First-principles data

compound; symmetry; case; functional; result
TlBiGe2O6; P-1; -; a learned potential, on slabs that it relaxed and DFT didn't; "weighted surface energy ⟨γ⟩ from the Wulff construction (slabs optimised with an ML potential, not with DFT) 0.42 J m-2; fractional contribution of the dominant facet family to the Wulff surface area, using MLFF-relaxed rather than DFT-relaxed slabs 24 %; equilibrium crystal shape (ECS) flatness (slabs relaxed by ML potential, not DFT) 1.49; equilibrium crystal shape (ECS) elongation from MLFF-relaxed slabs without DFT relaxation 1.63; sphericity Ψ of the Wulff construction from slabs optimized with a machine-learned interatomic potential and not with DFT 0.83"
GdVO4; Ia-3d; -; a learned potential, on slabs that it relaxed and DFT didn't; "weighted surface energy ⟨γ⟩ from the Wulff construction (slabs optimised with an ML potential, not with DFT) 1.08 J m-2; fractional contribution of the dominant facet family to the Wulff surface area, using MLFF-relaxed rather than DFT-relaxed slabs 63 %; equilibrium crystal shape (ECS) flatness (slabs relaxed by ML potential, not DFT) 1; equilibrium crystal shape (ECS) elongation from MLFF-relaxed slabs without DFT relaxation 1; sphericity Ψ of the Wulff construction from slabs optimized with a machine-learned interatomic potential and not with DFT 0.95"
Tl2Ba2Cu3F12; Pn-3; -; a learned potential, on slabs that it relaxed and DFT didn't; "weighted surface energy ⟨γ⟩ from the Wulff construction (slabs optimised with an ML potential, not with DFT) 0.39 J m-2; fractional contribution of the dominant facet family to the Wulff surface area, using MLFF-relaxed rather than DFT-relaxed slabs 51 %; equilibrium crystal shape (ECS) flatness (slabs relaxed by ML potential, not DFT) 1; equilibrium crystal shape (ECS) elongation from MLFF-relaxed slabs without DFT relaxation 1; sphericity Ψ of the Wulff construction from slabs optimized with a machine-learned interatomic potential and not with DFT 0.94"
MoB6O12; R-3; -; a learned potential, on slabs that it relaxed and DFT didn't; "weighted surface energy ⟨γ⟩ from the Wulff construction (slabs optimised with an ML potential, not with DFT) 0.61 J m-2; fractional contribution of the dominant facet family to the Wulff surface area, using MLFF-relaxed rather than DFT-relaxed slabs 42 %; equilibrium crystal shape (ECS) flatness (slabs relaxed by ML potential, not DFT) 1.04; equilibrium crystal shape (ECS) elongation from MLFF-relaxed slabs without DFT relaxation 1; sphericity Ψ of the Wulff construction from slabs optimized with a machine-learned interatomic potential and not with DFT 0.91"
Ba2Nb7O10; I4/mmm; -; a learned potential, on slabs that it relaxed and DFT didn't; "weighted surface energy ⟨γ⟩ from the Wulff construction (slabs optimised with an ML potential, not with DFT) 1.20 J m-2; fractional contribution of the dominant facet family to the Wulff surface area, using MLFF-relaxed rather than DFT-relaxed slabs 52 %; equilibrium crystal shape (ECS) flatness (slabs relaxed by ML potential, not DFT) 2.04; equilibrium crystal shape (ECS) elongation from MLFF-relaxed slabs without DFT relaxation 1; sphericity Ψ of the Wulff construction from slabs optimized with a machine-learned interatomic potential and not with DFT 0.79"
La4SnO4Cl2; I4/mmm; -; a learned potential, on slabs that it relaxed and DFT didn't; "weighted surface energy ⟨γ⟩ from the Wulff construction (slabs optimised with an ML potential, not with DFT) 0.62 J m-2; fractional contribution of the dominant facet family to the Wulff surface area, using MLFF-relaxed rather than DFT-relaxed slabs 48 %; equilibrium crystal shape (ECS) flatness (slabs relaxed by ML potential, not DFT) 2.61; equilibrium crystal shape (ECS) elongation from MLFF-relaxed slabs without DFT relaxation 1; sphericity Ψ of the Wulff construction from slabs optimized with a machine-learned interatomic potential and not with DFT 0.80"
KLiZnGeP4; I-4; face: (0 0 1); a learned potential, on slabs that it relaxed and DFT didn't; "weighted surface energy ⟨γ⟩ from the Wulff construction (slabs optimised with an ML potential, not with DFT) 0.60 J m-2; fractional contribution of the dominant facet family to the Wulff surface area, using MLFF-relaxed rather than DFT-relaxed slabs 29 %; equilibrium crystal shape (ECS) flatness (slabs relaxed by ML potential, not DFT) 1.66; equilibrium crystal shape (ECS) elongation from MLFF-relaxed slabs without DFT relaxation 1; sphericity Ψ of the Wulff construction from slabs optimized with a machine-learned interatomic potential and not with DFT 0.92; area fraction of {001} facets in the Wulff shape (MLIP-relaxed slabs, no DFT relaxation) 29 %"
Ruddlesden-Popper Sr3Fe2O6; -; -; a learned potential, on slabs that it relaxed and DFT didn't; "weighted surface energy ⟨γ⟩ from the Wulff construction (slabs optimised with an ML potential, not with DFT) 0.99 J m-2; fractional contribution of the dominant facet family to the Wulff surface area, using MLFF-relaxed rather than DFT-relaxed slabs 46 %; equilibrium crystal shape (ECS) flatness (slabs relaxed by ML potential, not DFT) 1.14; equilibrium crystal shape (ECS) elongation from MLFF-relaxed slabs without DFT relaxation 1; sphericity Ψ of the Wulff construction from slabs optimized with a machine-learned interatomic potential and not with DFT 0.89"
CoAuO2; P63/mmc; face: (0 0 1); a learned potential, on slabs that it relaxed and DFT didn't; "weighted surface energy ⟨γ⟩ from the Wulff construction (slabs optimised with an ML potential, not with DFT) 1.64 J m-2; fractional contribution of the dominant facet family to the Wulff surface area, using MLFF-relaxed rather than DFT-relaxed slabs 42 %; equilibrium crystal shape (ECS) flatness (slabs relaxed by ML potential, not DFT) 1; equilibrium crystal shape (ECS) elongation from MLFF-relaxed slabs without DFT relaxation 1.23; sphericity Ψ of the Wulff construction from slabs optimized with a machine-learned interatomic potential and not with DFT 0.91; area fraction of {001} facets in the Wulff shape (MLIP-relaxed slabs, no DFT relaxation) 19 %"
Li2PbGeTe4; I-42m; -; a learned potential, on slabs that it relaxed and DFT didn't; "weighted surface energy ⟨γ⟩ from the Wulff construction (slabs optimised with an ML potential, not with DFT) 0.36 J m-2; fractional contribution of the dominant facet family to the Wulff surface area, using MLFF-relaxed rather than DFT-relaxed slabs 53 %; equilibrium crystal shape (ECS) flatness (slabs relaxed by ML potential, not DFT) 1; equilibrium crystal shape (ECS) elongation from MLFF-relaxed slabs without DFT relaxation 1.05; sphericity Ψ of the Wulff construction from slabs optimized with a machine-learned interatomic potential and not with DFT 0.95"
perovskite YFeO3; -; -; a learned potential, on slabs that it relaxed and DFT didn't; "weighted surface energy ⟨γ⟩ from the Wulff construction (slabs optimised with an ML potential, not with DFT) 1.58 J m-2; fractional contribution of the dominant facet family to the Wulff surface area, using MLFF-relaxed rather than DFT-relaxed slabs 58 %; equilibrium crystal shape (ECS) flatness (slabs relaxed by ML potential, not DFT) 1.01; equilibrium crystal shape (ECS) elongation from MLFF-relaxed slabs without DFT relaxation 1.04; sphericity Ψ of the Wulff construction from slabs optimized with a machine-learned interatomic potential and not with DFT 0.93"
Ho4Se; Pbcm; -; a learned potential, on slabs that it relaxed and DFT didn't; "weighted surface energy ⟨γ⟩ from the Wulff construction (slabs optimised with an ML potential, not with DFT) 0.91 J m-2; fractional contribution of the dominant facet family to the Wulff surface area, using MLFF-relaxed rather than DFT-relaxed slabs 42 %; equilibrium crystal shape (ECS) flatness (slabs relaxed by ML potential, not DFT) 1.43; equilibrium crystal shape (ECS) elongation from MLFF-relaxed slabs without DFT relaxation 1.04; sphericity Ψ of the Wulff construction from slabs optimized with a machine-learned interatomic potential and not with DFT 0.86"
V12O19; P2; -; a learned potential, on slabs that it relaxed and DFT didn't; "weighted surface energy ⟨γ⟩ from the Wulff construction (slabs optimised with an ML potential, not with DFT) 0.86 J m-2; fractional contribution of the dominant facet family to the Wulff surface area, using MLFF-relaxed rather than DFT-relaxed slabs 58 %; equilibrium crystal shape (ECS) flatness (slabs relaxed by ML potential, not DFT) 2.73; equilibrium crystal shape (ECS) elongation from MLFF-relaxed slabs without DFT relaxation 1.01; sphericity Ψ of the Wulff construction from slabs optimized with a machine-learned interatomic potential and not with DFT 0.76"
Ba5Ru6O24; P-1; -; a learned potential, on slabs that it relaxed and DFT didn't; "weighted surface energy ⟨γ⟩ from the Wulff construction (slabs optimised with an ML potential, not with DFT) 0.31 J m-2; fractional contribution of the dominant facet family to the Wulff surface area, using MLFF-relaxed rather than DFT-relaxed slabs 40 %; equilibrium crystal shape (ECS) flatness (slabs relaxed by ML potential, not DFT) 1.44; equilibrium crystal shape (ECS) elongation from MLFF-relaxed slabs without DFT relaxation 1.3; sphericity Ψ of the Wulff construction from slabs optimized with a machine-learned interatomic potential and not with DFT 0.84"
LiNiVO4; P4122; -; a learned potential, on slabs that it relaxed and DFT didn't; "weighted surface energy ⟨γ⟩ from the Wulff construction (slabs optimised with an ML potential, not with DFT) 1.20 J m-2; fractional contribution of the dominant facet family to the Wulff surface area, using MLFF-relaxed rather than DFT-relaxed slabs 23 %; equilibrium crystal shape (ECS) flatness (slabs relaxed by ML potential, not DFT) 1; equilibrium crystal shape (ECS) elongation from MLFF-relaxed slabs without DFT relaxation 1.19; sphericity Ψ of the Wulff construction from slabs optimized with a machine-learned interatomic potential and not with DFT 0.96"
NaNi3O6; C2/m; -; a learned potential, on slabs that it relaxed and DFT didn't; "weighted surface energy ⟨γ⟩ from the Wulff construction (slabs optimised with an ML potential, not with DFT) 0.84 J m-2; fractional contribution of the dominant facet family to the Wulff surface area, using MLFF-relaxed rather than DFT-relaxed slabs 39 %; equilibrium crystal shape (ECS) flatness (slabs relaxed by ML potential, not DFT) 1.91; equilibrium crystal shape (ECS) elongation from MLFF-relaxed slabs without DFT relaxation 1.02; sphericity Ψ of the Wulff construction from slabs optimized with a machine-learned interatomic potential and not with DFT 0.83"
Tl4Cu3CdF12; Im-3; -; a learned potential, on slabs that it relaxed and DFT didn't; "weighted surface energy ⟨γ⟩ from the Wulff construction (slabs optimised with an ML potential, not with DFT) 0.48 J m-2; fractional contribution of the dominant facet family to the Wulff surface area, using MLFF-relaxed rather than DFT-relaxed slabs 51 %; equilibrium crystal shape (ECS) flatness (slabs relaxed by ML potential, not DFT) 1; equilibrium crystal shape (ECS) elongation from MLFF-relaxed slabs without DFT relaxation 1; sphericity Ψ of the Wulff construction from slabs optimized with a machine-learned interatomic potential and not with DFT 0.93"
Ba2ZnMoO6; Fm-3m; -; a learned potential, on slabs that it relaxed and DFT didn't; "weighted surface energy ⟨γ⟩ from the Wulff construction (slabs optimised with an ML potential, not with DFT) 1.08 J m-2; fractional contribution of the dominant facet family to the Wulff surface area, using MLFF-relaxed rather than DFT-relaxed slabs 70 %; equilibrium crystal shape (ECS) flatness (slabs relaxed by ML potential, not DFT) 1; equilibrium crystal shape (ECS) elongation from MLFF-relaxed slabs without DFT relaxation 1; sphericity Ψ of the Wulff construction from slabs optimized with a machine-learned interatomic potential and not with DFT 0.95"
CaNiO3; P6322; -; a learned potential, on slabs that it relaxed and DFT didn't; "weighted surface energy ⟨γ⟩ from the Wulff construction (slabs optimised with an ML potential, not with DFT) 1.11 J m-2; fractional contribution of the dominant facet family to the Wulff surface area, using MLFF-relaxed rather than DFT-relaxed slabs 64 %; equilibrium crystal shape (ECS) flatness (slabs relaxed by ML potential, not DFT) 1; equilibrium crystal shape (ECS) elongation from MLFF-relaxed slabs without DFT relaxation 1.91; sphericity Ψ of the Wulff construction from slabs optimized with a machine-learned interatomic potential and not with DFT 0.88"
stannite-type Cu2CdSnSe4; -; -; a learned potential, on slabs that it relaxed and DFT didn't; "weighted surface energy ⟨γ⟩ from the Wulff construction (slabs optimised with an ML potential, not with DFT) 0.54 J m-2; fractional contribution of the dominant facet family to the Wulff surface area, using MLFF-relaxed rather than DFT-relaxed slabs 34 %; equilibrium crystal shape (ECS) flatness (slabs relaxed by ML potential, not DFT) 1.6; equilibrium crystal shape (ECS) elongation from MLFF-relaxed slabs without DFT relaxation 1; sphericity Ψ of the Wulff construction from slabs optimized with a machine-learned interatomic potential and not with DFT 0.91"
AgNiO2; Cm; -; a learned potential, on slabs that it relaxed and DFT didn't; "weighted surface energy ⟨γ⟩ from the Wulff construction (slabs optimised with an ML potential, not with DFT) 0.86 J m-2; fractional contribution of the dominant facet family to the Wulff surface area, using MLFF-relaxed rather than DFT-relaxed slabs 32 %; equilibrium crystal shape (ECS) flatness (slabs relaxed by ML potential, not DFT) 1.43; equilibrium crystal shape (ECS) elongation from MLFF-relaxed slabs without DFT relaxation 1; sphericity Ψ of the Wulff construction from slabs optimized with a machine-learned interatomic potential and not with DFT 0.86"
BiHfS3Cl; Pnma; -; a learned potential, on slabs that it relaxed and DFT didn't; "weighted surface energy ⟨γ⟩ from the Wulff construction (slabs optimised with an ML potential, not with DFT) 0.22 J m-2; fractional contribution of the dominant facet family to the Wulff surface area, using MLFF-relaxed rather than DFT-relaxed slabs 64 %; equilibrium crystal shape (ECS) flatness (slabs relaxed by ML potential, not DFT) 1.08; equilibrium crystal shape (ECS) elongation from MLFF-relaxed slabs without DFT relaxation 2.99; sphericity Ψ of the Wulff construction from slabs optimized with a machine-learned interatomic potential and not with DFT 0.76"
KHf3Ti6Sn2Bi3; C2/m; -; a learned potential, on slabs that it relaxed and DFT didn't; "weighted surface energy ⟨γ⟩ from the Wulff construction (slabs optimised with an ML potential, not with DFT) 0.44 J m-2; fractional contribution of the dominant facet family to the Wulff surface area, using MLFF-relaxed rather than DFT-relaxed slabs 77 %; equilibrium crystal shape (ECS) flatness (slabs relaxed by ML potential, not DFT) 5.84; equilibrium crystal shape (ECS) elongation from MLFF-relaxed slabs without DFT relaxation 1.04; sphericity Ψ of the Wulff construction from slabs optimized with a machine-learned interatomic potential and not with DFT 0.56"
SnTa2O6; C2/c; -; a learned potential, on slabs that it relaxed and DFT didn't; "weighted surface energy ⟨γ⟩ from the Wulff construction (slabs optimised with an ML potential, not with DFT) 0.91 J m-2; fractional contribution of the dominant facet family to the Wulff surface area, using MLFF-relaxed rather than DFT-relaxed slabs 37 %; equilibrium crystal shape (ECS) flatness (slabs relaxed by ML potential, not DFT) 1.51; equilibrium crystal shape (ECS) elongation from MLFF-relaxed slabs without DFT relaxation 1.1; sphericity Ψ of the Wulff construction from slabs optimized with a machine-learned interatomic potential and not with DFT 0.89"
Sr5Pt2Ag2Sb4Cl2; R-3m; -; a learned potential, on slabs that it relaxed and DFT didn't; "weighted surface energy ⟨γ⟩ from the Wulff construction (slabs optimised with an ML potential, not with DFT) 0.39 J m-2; fractional contribution of the dominant facet family to the Wulff surface area, using MLFF-relaxed rather than DFT-relaxed slabs 68 %; equilibrium crystal shape (ECS) flatness (slabs relaxed by ML potential, not DFT) 3.95; equilibrium crystal shape (ECS) elongation from MLFF-relaxed slabs without DFT relaxation 1; sphericity Ψ of the Wulff construction from slabs optimized with a machine-learned interatomic potential and not with DFT 0.67"
Y3Sb5O12; I-43m; -; a learned potential, on slabs that it relaxed and DFT didn't; "weighted surface energy ⟨γ⟩ from the Wulff construction (slabs optimised with an ML potential, not with DFT) 1.07 J m-2; fractional contribution of the dominant facet family to the Wulff surface area, using MLFF-relaxed rather than DFT-relaxed slabs 76 %; equilibrium crystal shape (ECS) flatness (slabs relaxed by ML potential, not DFT) 1; equilibrium crystal shape (ECS) elongation from MLFF-relaxed slabs without DFT relaxation 1; sphericity Ψ of the Wulff construction from slabs optimized with a machine-learned interatomic potential and not with DFT 0.96"
Li3CuF6; Ia-3; -; a learned potential, on slabs that it relaxed and DFT didn't; "weighted surface energy ⟨γ⟩ from the Wulff construction (slabs optimised with an ML potential, not with DFT) 0.64 J m-2; fractional contribution of the dominant facet family to the Wulff surface area, using MLFF-relaxed rather than DFT-relaxed slabs 33 %; equilibrium crystal shape (ECS) flatness (slabs relaxed by ML potential, not DFT) 1; equilibrium crystal shape (ECS) elongation from MLFF-relaxed slabs without DFT relaxation 1; sphericity Ψ of the Wulff construction from slabs optimized with a machine-learned interatomic potential and not with DFT 0.97"
Sc2PdSn; Fm-3m; -; a learned potential, on slabs that it relaxed and DFT didn't; "weighted surface energy ⟨γ⟩ from the Wulff construction (slabs optimised with an ML potential, not with DFT) 1.18 J m-2; fractional contribution of the dominant facet family to the Wulff surface area, using MLFF-relaxed rather than DFT-relaxed slabs 95 %; equilibrium crystal shape (ECS) flatness (slabs relaxed by ML potential, not DFT) 1; equilibrium crystal shape (ECS) elongation from MLFF-relaxed slabs without DFT relaxation 1; sphericity Ψ of the Wulff construction from slabs optimized with a machine-learned interatomic potential and not with DFT 0.91"
FER-type zeolite SiO2; Immm; -; a learned potential, on slabs that it relaxed and DFT didn't; "weighted surface energy ⟨γ⟩ from the Wulff construction (slabs optimised with an ML potential, not with DFT) 1.54 J m-2; fractional contribution of the dominant facet family to the Wulff surface area, using MLFF-relaxed rather than DFT-relaxed slabs 44 %; equilibrium crystal shape (ECS) flatness (slabs relaxed by ML potential, not DFT) 1.67; equilibrium crystal shape (ECS) elongation from MLFF-relaxed slabs without DFT relaxation 1.01; sphericity Ψ of the Wulff construction from slabs optimized with a machine-learned interatomic potential and not with DFT 0.85"
In3Al3SiS8; P222; -; a learned potential, on slabs that it relaxed and DFT didn't; "weighted surface energy ⟨γ⟩ from the Wulff construction (slabs optimised with an ML potential, not with DFT) 0.31 J m-2; fractional contribution of the dominant facet family to the Wulff surface area, using MLFF-relaxed rather than DFT-relaxed slabs 62 %; equilibrium crystal shape (ECS) flatness (slabs relaxed by ML potential, not DFT) 1.21; equilibrium crystal shape (ECS) elongation from MLFF-relaxed slabs without DFT relaxation 3.68; sphericity Ψ of the Wulff construction from slabs optimized with a machine-learned interatomic potential and not with DFT 0.74"
Li2Ga2Ge2Si10Se2S; P-3m1; -; a learned potential, on slabs that it relaxed and DFT didn't; "weighted surface energy ⟨γ⟩ from the Wulff construction (slabs optimised with an ML potential, not with DFT) 0.36 J m-2; fractional contribution of the dominant facet family to the Wulff surface area, using MLFF-relaxed rather than DFT-relaxed slabs 82 %; equilibrium crystal shape (ECS) flatness (slabs relaxed by ML potential, not DFT) 7.91; equilibrium crystal shape (ECS) elongation from MLFF-relaxed slabs without DFT relaxation 1; sphericity Ψ of the Wulff construction from slabs optimized with a machine-learned interatomic potential and not with DFT 0.49"
FeCoPt2; P4/mmm; -; a learned potential, on slabs that it relaxed and DFT didn't; "weighted surface energy ⟨γ⟩ from the Wulff construction (slabs optimised with an ML potential, not with DFT) 2.47 J m-2; fractional contribution of the dominant facet family to the Wulff surface area, using MLFF-relaxed rather than DFT-relaxed slabs 55 %; equilibrium crystal shape (ECS) flatness (slabs relaxed by ML potential, not DFT) 1.01; equilibrium crystal shape (ECS) elongation from MLFF-relaxed slabs without DFT relaxation 1; sphericity Ψ of the Wulff construction from slabs optimized with a machine-learned interatomic potential and not with DFT 0.95"